| compound | case | method | remark | result |
|---|---|---|---|---|
| amorphous indium gallium zinc oxide with an atomic ratio of In:Ga:Zn = 1:4:1 | Ga atom (neighbours O at 1.89, 1.93, 2.02 and 2.05 Å; H at 1.56 Å; nearest metal Ga at 3.01 Å; 1.56 Å from the defect) at interstitial H (charge -1; as H on metal; nearest metals Ga at 1.6 Å, Zn at 2.7 Å, Ga at 3.1 Å, Ga at 3.2 Å and Zn at 3.3 Å) | r2SCAN | not checked against measurements; a learned potential made the glass; usually not the lowest form at this charge; without the cell's charged background, about 0.2 eV higher per unit of positive charge; with the core hole its sign may differ | Ga 1s binding energy shift without final-state effects, relative to the Ga average in the defect-free film -0.63 eV; initial-state chemical shift of the Ga 1s XPS binding energy from the same atom's defect-free value -0.78 eV |
| a single Au adatom on Re(0001) | - | RPBE | the same calculation in r2SCAN+rVV10 missed its lab check on metal adatoms | Eb of the adatom relative to the free atom (negative = bound) -2.908 eV |